RPBE//r2SCAN+rVV10 run on Si(100)-(2×1), with one Cl on each dimer atom, etch step Cl2(g) → Cl (on the site's neighbour Si) + Cl (on the site's own Si), with the surface's Si-Si (the named bond) parted (the first reaction of Cl2 near the Si-Si dimer bond of (*O)(*Si)(*SiCl)SiCl; O inserted in one of its back bonds), 1.18 nm² cell (remark: not checked against measurements) finished: adsorption energy before reaction (negative if bound) = 0.12 eV, reaction energy (from the separated reactants to the product) = -0.78 eV
r2SCAN+rVV10 run on α-cristobalite SiO2(101) terminated by 4.9 non-geminal single silanol groups per nm², reaction O-H* + HfCp(NMe2)3 → O-Hf(NMe2)3* + CpH (first ligand exchange), periodic surface cell, 1.63 nm² (remark: not checked against measurements) finished: adsorption energy before reaction (negative if bound) = -1.09 eV, reaction energy (from the separated reactants to the separated products, at the best site found) = -0.98 eV